DFT results

| crystal | system | method | result |
|---|---|---|---|
| gaseous NiCl(OH) | name: chloro(hydroxo)nickel | ωB97X-D3(BJ) | Ni–Cl distance 2.079 Å; Ni–O distance 1.720 Å; Cl–Ni–O interatomic angle 174 degrees |
| ligand-exchange reaction Ni(tmeda)Cl2(g) + SiH2Cl2(g) → NiH(tmeda)Cl(g) + SiHCl3(g) | tmeda: tetramethylethylenediamine | ωB97X-D3(BJ) | Ni–Cl bond distance (reacting bond, first reactant) 2.21 Å; Mayer's bond order for the reacting nickel-chlorine bond in the first-listed reactant 0.83; Hirshfeld stockholder charge of the first reactant's nickel atom 0.28 e; reacting Si-H bond distance in reactant 2 1.47 Å; Mayer bond order of the second reactant's reacting silicon–hydrogen bond 0.94; charge on the silicon centre in the second reactant by Hirshfeld partitioning 0.35 e |